DFT results

| Compound | Symmetry | Theory | Remark | net magnetic moment μ [μB per atom] |
|---|---|---|---|---|
| Ca2FeMnSn2 | P-4m2, #115 | r2SCAN | the magnetic order is undecided | 0.0 |
| CsLi2P | Pmmn, #59 | r2SCAN | - | 0.0 |
| Lu3H2Te3F | P-6m2 | r²SCAN+rVV10 | - | 0.0 |
| CdLi2Mn4P4 | Pm, #6 | r2SCAN | - | 0.0 |
| BaMgSe6Zr2 | P-31m, #162 | r²SCAN+rVV10 | - | 0.0 |
| manganese orthosilicate | Pc, #7 | r2SCAN | - | 0.0 |
| KGa(SO4)2 | P-3 | HSE06 | - | 0.0 |
| TaOs | P4/mmm | PBE | - | 0.0 |
| Ag2BaGe2 | P4/nmm, #129 | r2SCAN | - | 0.0 |
| Cu4K4S5 | Cmmm, #65 | r2SCAN | - | 0.0 |
| CdNa2Se2 | P2_1/c, #14 | r²SCAN+rVV10 | - | 0.0 |
| AuF6Pt | Cmcm, #63 | r2SCAN | - | 0.0 |
| RbRhTe3 | P6_3/mmc, #194 | r²SCAN+rVV10 | - | 0.1 |
| Al2RaTe4 | Fddd, #70 | r²SCAN+rVV10 | - | 0.0 |
| Hf2N4TaY | P6_3/mmc, #194 | r2SCAN | - | 0.0 |
| B3BeMo4 | I4/mcm, #140 | PBE | - | 0.0 |
| TaNb2B2 | P4/mbm | PBE | - | 0.0 |
| Lu4B2O9 | P21/m | HSE06 | - | 0.0 |
| AcCl2F | P2_1/m, #11 | optB86b-vdW | - | 0.0 |
| B6ScVW2 | Amm2, #38 | r2SCAN | - | 0.0 |
| BeCoTa4 | P4/mcc, #124 | r2SCAN | - | 0.0 |
| F11NaPb2Pd | C2/m, #12 | r2SCAN | - | 0.0 |
| FeCr2Te4 | C2/m | r²SCAN+rVV10 | - | 1.4 |
| AuIn2 | P6_3/mmc, #194 | r2SCAN | - | 0.0 |
| rhenium dioxide | Pbcn, #60 | PBEsol | - | 0.0 |
| W2FeSi2 | Immm | r2SCAN | the magnetic order is undecided | 0.1 |
| potassium hexafluoroarsenate | R-3m, #166 | PBE | - | 0.0 |
| Ir6VZr | P4/mmm, #123 | PBE | - | 0.0 |
| MgCu4Sn-type MgNdNi4 | - | PBE | 4f moments left out | 0.0 |
| hafnium silicon selenide | P4/nmm, #129 | r²SCAN+rVV10 | - | 0.0 |
| F4FeLi | Pnc2, #30 | r²SCAN+U | - | 0.0 |
| BaZnO2 | Pnma | r2SCAN | - | 0.0 |